When Mg2AlSbN4 (space group Pmn21) (+0.75% uniaxial strain along [001]) is calculated with r2SCAN, the hole effective mass (harmonic mean over directions) is 1.407 mₑ, the strain energy is 0.445 meV/atom and the tension-positive uniaxial stress is 1.662 GPa.
We ran LDA on triclinic InPS2Se2 (space group P1) (remark: doubtful) and found that its hole effective mass (harmonic mean over directions) is 0.711 mₑ.
When tetragonal K2CaI4 (space group I4/mmm) is calculated with MS-B86bl, the hole effective mass (harmonic mean over directions) is 1.749 mₑ.
We ran LDA+U on orthorhombic C8H4Cr2S8P2 (space group Cmce) and found that its hole effective mass (harmonic mean over directions) is 1.226 mₑ.
We ran mBJ on orthorhombic Nb2SbO7F (space group Cmmm) ((001)-plane biaxial strain: +3%) (remark: doubtful) and found that its hole effective mass (harmonic mean over directions) is 3.000 mₑ.
When monoclinic In3Ga2AlP6 (space group Pm) (+2.25% shear deformation between [010] and [100]) is calculated with PBEsol, the hole effective mass (harmonic mean over directions) is 0.211 mₑ, the strain energy is 1.864 meV/atom and the τ is 1.173 GPa.
We ran vdW-DF-cx on trigonal Sr2MgH6 (space group P-3m1) (remark: doubtful) and found that its hole effective mass (harmonic mean over directions) is 0.836 mₑ.
We ran r2SCAN+D3(BJ) on trigonal Hf2SnS5Se (space group P3m1) ((0001)-plane biaxial strain: +3%) and found that its hole effective mass (harmonic mean over directions) is 0.385 mₑ and its mean in-plane normal stress in the tension-positive convention is 4.541 GPa.
When Mg2PbHg4S7 (space group R3m) is calculated with r2SCAN, the hole effective mass (harmonic mean over directions) is 0.287 mₑ.
When orthorhombic niobium(V) oxide (Nb2O5) (space group Pmma) ((001)-plane biaxial strain: +1%) is calculated with PBEsol, the hole effective mass (harmonic mean over directions) is 1.777 mₑ, the strain energy is 3.011 meV/atom and the mean in-plane normal stress in the tension-positive convention is 4.213 GPa.
We ran PBEsol on HgZn3S4 (space group R3m) and found that its hole effective mass (harmonic mean over directions) is 0.371 mₑ, its polycrystalline shear modulus in the Voigt-Reuss-Hill approximation is 27.76 GPa, its isotropic Young's modulus in the Voigt–Reuss–Hill (VRH) scheme is 73.83 GPa, its C11 is 112.0 GPa and its C12 is 50.35 GPa.
We ran r2SCAN+D3(BJ) on triclinic C2H7N3S2 (space group P-1) (2 GPa) (remark: doubtful) and found that its hole effective mass (harmonic mean over directions) is 3.633 mₑ.
When orthorhombic Na2CdBr4 (space group Cmmm) (-0.75% [001] uniaxial strain) is calculated with HSE06 (remark: doubtful), the hole effective mass (harmonic mean over directions) is 1.742 mₑ.
When hexagonal GaAlSe2 (space group P-6m2) ((0001)-plane biaxial strain: -2%) is calculated with r2SCAN+D3(BJ), the hole effective mass (harmonic mean over directions) is 0.429 mₑ, the median ħω of optical transitions is 5.521 eV, the strain energy is 8.346 meV/atom and the mean in-plane normal stress in the tension-positive convention is -2.705 GPa.
We ran PBEsol on monoclinic BaTa2S6 (space group C2/m) and found that its hole effective mass (harmonic mean over directions) is 0.475 mₑ.
When orthorhombic PbZn2O3 (space group Immm) is calculated with r2SCAN (remark: doubtful), the hole effective mass (harmonic mean over directions) is 0.938 mₑ.
We ran r2SCAN on Sc3AlO6 (space group R3) (at 9 GPa) (remark: doubtful) and found that its hole effective mass (harmonic mean over directions) is 1.329 mₑ.
When RbGaTe2 (space group Ama2) is calculated with r2SCAN (remark: doubtful), the hole effective mass (harmonic mean over directions) is 0.855 mₑ.
We ran AK13 on trigonal Zn2Hg2SeTe3 (space group P3m1) and found that its hole effective mass (harmonic mean over directions) is 0.244 mₑ.
We ran PBEsol+D3(BJ) on CsIO3 (space group R3m) and found that its hole effective mass (harmonic mean over directions) is 0.754 mₑ.
When Cs3ReO4 (space group I-42m) is calculated with r2SCAN, the hole effective mass (harmonic mean over directions) is 3.178 mₑ.
When trigonal Sr3Mg2Li2As4 (space group P-3m1) is calculated with WC, the hole effective mass (harmonic mean over directions) is 0.279 mₑ.
We ran MS0 on trigonal CdMg7S6Se2 (space group P3m1) ((0001)-plane biaxial strain: +1%) and found that its hole effective mass (harmonic mean over directions) is 0.709 mₑ.
We ran PBEsol on trigonal NaLiZnO2 (space group P3m1) (-2.4% [0001] uniaxial strain) and found that its hole effective mass (harmonic mean over directions) is 1.006 mₑ, its strain energy is 2.295 meV/atom and its tension-positive uniaxial stress is -2.593 GPa.
We ran vdW-DF3-opt1 on Na2AgTlF6 (space group R3) (remark: doubtful) and found that its hole effective mass (harmonic mean over directions) is 6.233 mₑ.
When RuFeP4 (space group P2/m) (+2% biaxial strain in the (001) plane, other dimensions held) is calculated with rMS-RPBEl (remark: doubtful), the hole effective mass (harmonic mean over directions) is 0.714 mₑ.
When triclinic C26H12S8 (space group P-1) is calculated with optB88-vdW (remark: doubtful), the hole effective mass (harmonic mean over directions) is 1.145 mₑ.
When orthorhombic Ba2C3 (space group Pnnm) is calculated with revTPSS, the hole effective mass (harmonic mean over directions) is 0.945 mₑ.
When LaAlSiO5 (space group C2/c) is calculated with LAK (remark: doubtful), the hole effective mass (harmonic mean over directions) is 3.306 mₑ.
When triclinic C10H10O4S2 (space group P-1) (8 GPa) is calculated with MGGAC, the hole effective mass (harmonic mean over directions) is 1.039 mₑ.
We ran HSEsol+SOC on C2H6Hg2O6S2 (space group C2/c) (at 4.5 GPa) (remark: doubtful) and found that its hole effective mass (harmonic mean over directions) is 1.343 mₑ.
We ran PBEsol on rhombohedral MgZnSn2O6 (space group R3) (at the lattice parameters of ZnCdSn2O6) and found that its hole effective mass (harmonic mean over directions) is 1.952 mₑ.